Calculated properties

We ran transition-state theory on r2SCAN+rVV10 on the reaction Si-H + H2 → Si-H + H2 of one molecule with one Si-H bond in a-SiCN:H with 39 at.% H (modeled as Si<sub>36</sub>N<sub>22</sub>C<sub>28</sub>H<sub>54</sub>) (at one Si–H bond of length 1.48 Å chosen for a low saddle-point energy, with nearest neighbours 1 H and 3 C for the attacked atom and 1 Si for the leaving atom) (remark: not checked against measurements; the glass is a bond-switching model; other bonds change too; the highest of 2 saddles; rough, as the saddle's unstable mode wasn't resolved; no tunnelling or back reaction) and found that its lg A at 25 °C (prefactor A in s⁻¹, incl. ZPVE contribution) is 11.6, its common logarithm of the rate constant in s⁻¹ at T = 400 °C, given a molecule neighboring the bond is -0.8, its log10 of the number of reactions per bond per second at 400 °C when equilibrated with the gas at 1 bar is -7.4, its lg A at 400 °C (prefactor A in s⁻¹, incl. ZPVE contribution) is 11.2, its common logarithm of the rate constant in s⁻¹ at T = 900 °C, given a molecule neighboring the bond is 4.2 and its log10 of the number of reactions per bond per second at 900 °C when equilibrated with the gas at 1 bar is -1.5.
We ran transition-state theory on r2SCAN+rVV10 on the reaction Si-N + NH3 → Si-NH2 + H-N of one molecule with one Si-N bond in Si<sub>2</sub>N<sub>2</sub>O glass (one bond of length 1.87 Å, chosen for low product energy, between the attacked Si (bound to 1 O and 3 N) and the departing N (bound to 3 Si, at 89° and 153° to the bond)) (remark: not checked against measurements; a learned potential made the glass; the highest of 2 saddles; no tunnelling or back reaction) and found that its lg A at 25 °C (prefactor A in s⁻¹, incl. ZPVE contribution) is 14.3, its common logarithm of the rate constant in s⁻¹ at T = 400 °C, given a molecule neighboring the bond is 5.7, its log10 of the number of reactions per bond per second at 400 °C when equilibrated with the gas at 1 bar is 0.1, its lg A at 400 °C (prefactor A in s⁻¹, incl. ZPVE contribution) is 13.3, its common logarithm of the rate constant in s⁻¹ at T = 900 °C, given a molecule neighboring the bond is 8.6 and its log10 of the number of reactions per bond per second at 900 °C when equilibrated with the gas at 1 bar is 2.0.
When the reaction Si-H + H2O → Si-OH + H2 of one molecule with one Si-H bond in a-SiCN:H with 21 at.% H (modeled as Si<sub>46</sub>N<sub>32</sub>C<sub>26</sub>H<sub>28</sub>) (at one 1.49 Å bond picked for a low transition state and for a low product, with the attacked Si bonded to 1 H and 3 N, and the leaving H to 1 Si) is calculated with transition-state theory on r2SCAN+rVV10 (remark: not checked against measurements; the glass is a bond-switching model; no tunnelling or back reaction), the lg A at 25 °C (prefactor A in s⁻¹, incl. ZPVE contribution) is 13.7, the lg A at 400 °C (prefactor A in s⁻¹, incl. ZPVE contribution) is 12.6 and the lg A at 900 °C (prefactor A in s⁻¹, incl. ZPVE contribution) is 12.2.
When the reaction P=O + H2O → P(OH)-OH of one molecule with one P=O bond in phosphosilicate glass (PSG) with P:Si = 1:8 (Si<sub>32</sub>P<sub>4</sub>O<sub>74</sub> model) (attack on P at one representative 1.45 Å double bond whose O is attached to 1 P, with P–O distances of 1.45, 1.57, 1.57 and 1.58 Å around the attacked atom) is calculated with transition-state theory on r2SCAN+rVV10 (remark: not checked against measurements; the glass is a bond-switching model; no tunnelling or back reaction), the lg A at 900 °C (prefactor A in s⁻¹, incl. ZPVE contribution) is 12.7.
When the reaction Si-C + NH3 → Si-NH2 + H-C of one molecule with one Si-C bond in amorphous SiOCN network in which 11% of the atoms are hydrogen (simulation cell Si<sub>40</sub>O<sub>40</sub>N<sub>18</sub>C<sub>10</sub>H<sub>14</sub>) (one representative 1.88 Å bond forming angles of 106°, 106° and 129° at C, with 2 O, 1 N and 1 C substituents on the attacked Si and 2 H and 2 Si on the leaving C) is calculated with transition-state theory on r2SCAN+rVV10 (remark: not checked against measurements; the glass is a bond-switching model; no tunnelling or back reaction), the lg A at 25 °C (prefactor A in s⁻¹, incl. ZPVE contribution) is 14.3, the common logarithm of the rate constant in s⁻¹ at T = 400 °C, given a molecule neighboring the bond is -3.1, the log10 of the number of reactions per bond per second at 400 °C when equilibrated with the gas at 1 bar is -10.5, the lg A at 400 °C (prefactor A in s⁻¹, incl. ZPVE contribution) is 13.1, the common logarithm of the rate constant in s⁻¹ at T = 900 °C, given a molecule neighboring the bond is 3.5 and the log10 of the number of reactions per bond per second at 900 °C when equilibrated with the gas at 1 bar is -3.7.
When the reaction Si-H + H2 → Si-H + H2 of one molecule with one Si-H bond in Si<sub>44</sub>N<sub>62</sub>H<sub>26</sub> model of a-SiN:H with 20% hydrogen content (at one Si–H bond of length 1.48 Å chosen for a low saddle-point energy, with nearest neighbours 1 H and 3 N for the attacked atom and 1 Si for the leaving atom) is calculated with transition-state theory on r2SCAN+rVV10 (remark: not checked against measurements; the glass is a bond-switching model; other bonds change too; no tunnelling or back reaction), the lg A at 900 °C (prefactor A in s⁻¹, incl. ZPVE contribution) is 9.2.
We ran transition-state theory on r2SCAN+rVV10 on the reaction P-O + HF → P-F + H-O of one molecule with one P-O bond in Si<sub>28</sub>B<sub>6</sub>P<sub>4</sub>O<sub>75</sub> model of BPSG with three B and two P for every 14 Si (at a representative 1.57 Å P–O bond, attacked P coordinated by 4 O, leaving O by 1 P and 1 Si, P–O–Si angle 134°) (remark: not checked against measurements; the glass is a bond-switching model; other bonds change too; the highest of 2 saddles; the H passes by way of another atom; a higher saddle may lie on the way; no tunnelling or back reaction) and found that its lg A at 900 °C (prefactor A in s⁻¹, incl. ZPVE contribution) is 12.4.
When the reaction Si-O + HF → Si-F + H-O of one molecule with one Si-O bond in organosilicate glass (SiCOH) with CH2 as a quarter of its bridges (modelled as Si32C16O48H32) (at one 1.62 Å bond picked for a low product, with the attacked Si bonded to 4 O, and the leaving O to 2 Si at an angle of 162° to the bond) is calculated with transition-state theory on r2SCAN+rVV10 (remark: not checked against measurements; the glass is a bond-switching model; no tunnelling or back reaction), the lg A at 900 °C (prefactor A in s⁻¹, incl. ZPVE contribution) is 12.4.
We ran transition-state theory on r2SCAN+rVV10 on the reaction Si-F + HCl → Si-Cl + HF of one molecule with one Si-F bond in fluorinated silicate glass (SiOF) containing 7 at.% F (Si<sub>36</sub>F<sub>8</sub>O<sub>68</sub> cell) (at one 1.58 Å bond selected for a low transition-state energy, attacked Si coordinated by F (1.58 Å) and three O (1.60, 1.61 and 1.61 Å), leaving F by 1 Si) (remark: not checked against measurements; the glass is a bond-switching model; no tunnelling or back reaction) and found that its lg A at 25 °C (prefactor A in s⁻¹, incl. ZPVE contribution) is 13.1, its common logarithm of the rate constant in s⁻¹ at T = 400 °C, given a molecule neighboring the bond is 0.1, its log10 of the number of reactions per bond per second at 400 °C when equilibrated with the gas at 1 bar is -5.0, its lg A at 400 °C (prefactor A in s⁻¹, incl. ZPVE contribution) is 12.4, its common logarithm of the rate constant in s⁻¹ at T = 900 °C, given a molecule neighboring the bond is 5.1 and its log10 of the number of reactions per bond per second at 900 °C when equilibrated with the gas at 1 bar is -0.5.
We ran transition-state theory on r2SCAN+rVV10 on the reaction Si-N + HF → Si-F + H-N of one molecule with one Si-N bond in silicon-rich hydrogenated amorphous silicon nitride (SiN:H) with 13% H (modelled as Si52N56H16) (at one 1.78 Å bond picked for a low transition state, with the attacked Si bonded to 3 N and 1 Si, and the leaving N to 3 Si at angles of 103° and 113° to the bond) (remark: not checked against measurements; the glass is a bond-switching model; the attacked bond doesn't fully break; no tunnelling or back reaction) and found that its lg A at 25 °C (prefactor A in s⁻¹, incl. ZPVE contribution) is 13.5, its common logarithm of the rate constant in s⁻¹ at T = 400 °C, given a molecule neighboring the bond is 10.6, its log10 of the number of reactions per bond per second at 400 °C when equilibrated with the gas at 1 bar is 7.9, its lg A at 400 °C (prefactor A in s⁻¹, incl. ZPVE contribution) is 12.7, its common logarithm of the rate constant in s⁻¹ at T = 900 °C, given a molecule neighboring the bond is 11.3 and its log10 of the number of reactions per bond per second at 900 °C when equilibrated with the gas at 1 bar is 7.0.
We ran transition-state theory on r2SCAN+rVV10 on the reaction Si-O + HCl → Si-Cl + H-O of one molecule with one Si-O bond in amorphous carbon-doped silicon oxide (SiCOH) with a methyl/Si molar ratio of two thirds (represented by Si<sub>27</sub>C<sub>18</sub>O<sub>45</sub>H<sub>54</sub>) (for one representative 1.62 Å Si–O bond, attacked Si coordinated by 4 O, leaving O by 2 Si, Si–O–Si angle 145°) (remark: not checked against measurements; the glass is a bond-switching model; rough, as the saddle's unstable mode wasn't resolved; no tunnelling or back reaction) and found that its lg A at 25 °C (prefactor A in s⁻¹, incl. ZPVE contribution) is 10.5, its common logarithm of the rate constant in s⁻¹ at T = 400 °C, given a molecule neighboring the bond is -1.3, its log10 of the number of reactions per bond per second at 400 °C when equilibrated with the gas at 1 bar is -5.3, its lg A at 400 °C (prefactor A in s⁻¹, incl. ZPVE contribution) is 11.0, its common logarithm of the rate constant in s⁻¹ at T = 900 °C, given a molecule neighboring the bond is 4.1 and its log10 of the number of reactions per bond per second at 900 °C when equilibrated with the gas at 1 bar is -0.8.
We ran transition-state theory on r2SCAN+rVV10 on the reaction Si-O + HCl → Si-Cl + H-O of one molecule with one Si-O bond in amorphous Si<sub>36</sub>O<sub>75</sub>H<sub>6</sub> cell representing SiO<sub>2</sub> with one OH per six silicon atoms (attack on the Si of an SiO4 unit at one 1.61 Å bond chosen for a low saddle point, leaving O shared by 2 Si with a bridging angle of 140°) (remark: not checked against measurements; the glass is a bond-switching model; the highest of 2 saddles; rough, as the saddle's unstable mode wasn't resolved; a higher saddle may lie on the way; no tunnelling or back reaction) and found that its lg A at 900 °C (prefactor A in s⁻¹, incl. ZPVE contribution) is 10.7.
When the reaction Si-CH3 + NH3 → Si-NH2 + CH4 of one molecule with one Si-CH3 bond in amorphous SiC:H with a hydrogen content of 42 at.% (simulation cell Si<sub>40</sub>C<sub>44</sub>H<sub>60</sub>) (at a representative 1.89 Å Si–C bond, with the attacked Si coordinated by 4 C, and the leaving C by 3 H and 1 Si at 111°, 111° and 112° to that bond) is calculated with transition-state theory on r2SCAN+rVV10 (remark: not checked against measurements; the glass is a bond-switching model; no tunnelling or back reaction), the lg A at 25 °C (prefactor A in s⁻¹, incl. ZPVE contribution) is 14.7, the common logarithm of the rate constant in s⁻¹ at T = 400 °C, given a molecule neighboring the bond is -4.4, the log10 of the number of reactions per bond per second at 400 °C when equilibrated with the gas at 1 bar is -16.6, the lg A at 400 °C (prefactor A in s⁻¹, incl. ZPVE contribution) is 13.8, the common logarithm of the rate constant in s⁻¹ at T = 900 °C, given a molecule neighboring the bond is 3.1 and the log10 of the number of reactions per bond per second at 900 °C when equilibrated with the gas at 1 bar is -7.2.
We ran transition-state theory on r2SCAN+rVV10 on the reaction Si-CH3 + HF → Si-F + CH4 of one molecule with one Si-CH3 bond in Si<sub>22</sub>C<sub>22</sub>O<sub>33</sub>H<sub>66</sub> model of organosilicate glass (SiCOH) with a methyl-to-silicon ratio of 1 (attack at the Si of one SiO2C2 unit, 1.86 Å bond picked for low saddle-point energy, leaving C attached to 3 H and 1 Si at 110°, 111° and 112° to this bond) (remark: not checked against measurements; the glass is a bond-switching model; no tunnelling or back reaction) and found that its lg A at 25 °C (prefactor A in s⁻¹, incl. ZPVE contribution) is 13.7, its common logarithm of the rate constant in s⁻¹ at T = 400 °C, given a molecule neighboring the bond is -0.2, its log10 of the number of reactions per bond per second at 400 °C when equilibrated with the gas at 1 bar is -3.4, its lg A at 400 °C (prefactor A in s⁻¹, incl. ZPVE contribution) is 12.9, its common logarithm of the rate constant in s⁻¹ at T = 900 °C, given a molecule neighboring the bond is 5.1 and its log10 of the number of reactions per bond per second at 900 °C when equilibrated with the gas at 1 bar is 0.6.
We ran transition-state theory on r2SCAN+rVV10 on the reaction Si-O + H2 → Si-H + H-O of one molecule with one Si-O bond in HfSiO<sub>4</sub> glass (at a 1.65 Å scissile bond chosen as representative, where the attacked silicon has 4 O ligands and the leaving oxygen binds 1 Si and 2 Hf at 95° and 127° to the bond) (remark: not checked against measurements; a learned potential made the glass; other bonds change too; a higher saddle may lie on the way; no tunnelling or back reaction) and found that its lg A at 25 °C (prefactor A in s⁻¹, incl. ZPVE contribution) is 10.8, its lg A at 400 °C (prefactor A in s⁻¹, incl. ZPVE contribution) is 11.0 and its lg A at 900 °C (prefactor A in s⁻¹, incl. ZPVE contribution) is 10.9.
We ran transition-state theory on r2SCAN+rVV10 on the reaction Si-Si + H2O → Si-OH + H-Si of one molecule with one Si-Si bond in glassy SiO_x at x = 1.75 (Si<sub>40</sub>O<sub>70</sub> structural model) (at one 2.32 Å bond picked for a low transition state and as typical, with the attacked Si bonded to 3 O and 1 Si, and the leaving Si to 3 O and 1 Si at angles of 103°, 111° and 119° to the bond) (remark: not checked against measurements; the glass is a bond-switching model; other bonds change too; no tunnelling or back reaction) and found that its lg A at 25 °C (prefactor A in s⁻¹, incl. ZPVE contribution) is 13.5, its common logarithm of the rate constant in s⁻¹ at T = 400 °C, given a molecule neighboring the bond is -3.0, its log10 of the number of reactions per bond per second at 400 °C when equilibrated with the gas at 1 bar is -6.3, its lg A at 400 °C (prefactor A in s⁻¹, incl. ZPVE contribution) is 12.3, its common logarithm of the rate constant in s⁻¹ at T = 900 °C, given a molecule neighboring the bond is 3.2 and its log10 of the number of reactions per bond per second at 900 °C when equilibrated with the gas at 1 bar is -1.4.
We ran transition-state theory on r2SCAN+rVV10 on the reaction Ga-O + H2 → Ga-H + H-O of one molecule with one Ga-O bond in amorphous InGaZnO4 (at one 2.11 Å bond picked as typical, with the attacked Ga bonded to 5 O, and the leaving O to 1 Zn, 2 In and 1 Ga at angles of 98°, 110° and 139° to the bond) (remark: not checked against measurements; a learned potential made the glass; other bonds change too; reducing the cations instead may be far more favourable; no tunnelling or back reaction) and found that its lg A at 25 °C (prefactor A in s⁻¹, incl. ZPVE contribution) is 11.1, its lg A at 400 °C (prefactor A in s⁻¹, incl. ZPVE contribution) is 11.6 and its lg A at 900 °C (prefactor A in s⁻¹, incl. ZPVE contribution) is 11.7.
We ran transition-state theory on r2SCAN+rVV10 on the reaction Ge-O + HF → Ge-F + H-O of one molecule with one Ge-O bond in GeO<sub>2</sub> glass (for one representative 1.75 Å Ge–O bond, attacked Ge coordinated by 4 O, leaving O by 2 Ge, Ge–O–Ge angle 132°) (remark: not checked against measurements; a learned potential made the glass; other bonds change too; rough, as the saddle's unstable mode wasn't resolved; the attacked bond doesn't fully break; no tunnelling or back reaction) and found that its lg A at 900 °C (prefactor A in s⁻¹, incl. ZPVE contribution) is 11.3.
We ran transition-state theory on r2SCAN+rVV10 on the reaction Sr-O + H2O → Sr-OH + H-O of one molecule with one Sr-O bond in SrTiO<sub>3</sub> glass (for one 2.76 Å bond chosen for a low-energy transition state, attacked Sr bonded to 7 O, leaving O bonded to 2 Ti and 2 Sr at 93°, 95° and 135° to that bond) (remark: not checked against measurements; a learned potential made the glass; other bonds change too; the attacked bond doesn't fully break; no tunnelling or back reaction) and found that its lg A at 25 °C (prefactor A in s⁻¹, incl. ZPVE contribution) is 14.7, its lg A at 400 °C (prefactor A in s⁻¹, incl. ZPVE contribution) is 13.7 and its lg A at 900 °C (prefactor A in s⁻¹, incl. ZPVE contribution) is 13.5.
When the reaction Si-H + H2 → Si-H + H2 of one molecule with one Si-H bond in amorphous hydrogenated silicon with 10 at.% hydrogen content (simulated as H<sub>12</sub>Si<sub>108</sub>) (at one 1.49 Å bond picked for a low transition state, with the attacked Si bonded to 2 H and 2 Si, and the leaving H to 1 Si) is calculated with transition-state theory on r2SCAN+rVV10 (remark: not checked against measurements; a learned potential made the glass; other bonds change too; the highest of 2 saddles; rough, as the saddle's unstable mode wasn't resolved; a higher saddle may lie on the way; no tunnelling or back reaction), the lg A at 25 °C (prefactor A in s⁻¹, incl. ZPVE contribution) is 9.6, the common logarithm of the rate constant in s⁻¹ at T = 400 °C, given a molecule neighboring the bond is -5.7, the lg A at 400 °C (prefactor A in s⁻¹, incl. ZPVE contribution) is 9.4, the common logarithm of the rate constant in s⁻¹ at T = 900 °C, given a molecule neighboring the bond is 0.6 and the lg A at 900 °C (prefactor A in s⁻¹, incl. ZPVE contribution) is 9.3.
We ran transition-state theory on r2SCAN+rVV10 on the reaction Si-O + HCl → Si-Cl + H-O of one molecule with one Si-O bond in Si<sub>30</sub>C<sub>10</sub>O<sub>55</sub>H<sub>30</sub> model of organosilicate glass (SiCOH) with a methyl-to-silicon ratio of 1:3 (for one representative 1.62 Å Si–O bond, attacked Si coordinated by 4 O, leaving O by 2 Si, Si–O–Si angle 137°) (remark: not checked against measurements; the glass is a bond-switching model; the highest of 2 saddles; rough, as the saddle's unstable mode wasn't resolved; a higher saddle may lie on the way; no tunnelling or back reaction) and found that its lg A at 25 °C (prefactor A in s⁻¹, incl. ZPVE contribution) is 11.0, its common logarithm of the rate constant in s⁻¹ at T = 400 °C, given a molecule neighboring the bond is 0.6, its log10 of the number of reactions per bond per second at 400 °C when equilibrated with the gas at 1 bar is -5.5, its lg A at 400 °C (prefactor A in s⁻¹, incl. ZPVE contribution) is 11.7, its common logarithm of the rate constant in s⁻¹ at T = 900 °C, given a molecule neighboring the bond is 5.6 and its log10 of the number of reactions per bond per second at 900 °C when equilibrated with the gas at 1 bar is -0.8.
When the reaction Si-O + NH3 → Si-NH2 + H-O of one molecule with one Si-O bond in hydrogen-free a-SiOC containing 9 at.% carbon (Si<sub>42</sub>C<sub>10</sub>O<sub>64</sub> cell) (for one representative 1.61 Å Si–O bond, attacked Si coordinated by 4 O, leaving O by 2 Si, Si–O–Si angle 122°) is calculated with transition-state theory on r2SCAN+rVV10 (remark: not checked against measurements; the glass is a bond-switching model; no tunnelling or back reaction), the lg A at 900 °C (prefactor A in s⁻¹, incl. ZPVE contribution) is 14.0.